HfO2 [Pca21], Si on Hf's site next to Ta on Hf's site, charge -2, spin 1/2, about C1 symmetry, nucleus: Si with 3 O at 1.75 to 1.83 Å, part of the defect, 3.6 Å from the atom with the most spin; hybrid DFT (HSE06) (remark: the electron may be partly the host's own; the isotropic part lacks core polarization); principal ²⁹Si hyperfine value (smallest in size) 3.49 MHz; principal ²⁹Si hyperfine value (middle in size) 4.11 MHz; principal ²⁹Si hyperfine value (largest in size) 4.62 MHz